Tl$_{2}$NdBiS$_{4}$ (No. 10)
functional: r2SCAN+rVV10
nearest-neighbour bond length d(Bi–S): 2.83 Å
nearest-neighbour bond length d(Nd–S): 2.84 Å
nearest-neighbour bond length d(Tl–S): 3.20 Å

Ag$_{6}$I$_{5}$Cl (No. 156)
functional: r2SCAN+rVV10
nearest-neighbour bond length d(Ag–Cl): 2.60 Å
nearest-neighbour bond length d(Ag–I): 2.83 Å

NbCoRuIr (Pmmm)
functional: r²SCAN
nearest-neighbour bond length d(Co–Ir): 2.68 Å
nearest-neighbour bond length d(Nb–Ru): 2.68 Å

Br6LiPRb2 (Fm-3m)
functional: r2SCAN+rVV10
nearest-neighbour bond length d(P–Br): 2.56 Å
nearest-neighbour bond length d(Li–Br): 2.69 Å
nearest-neighbour bond length d(Rb–Br): 3.71 Å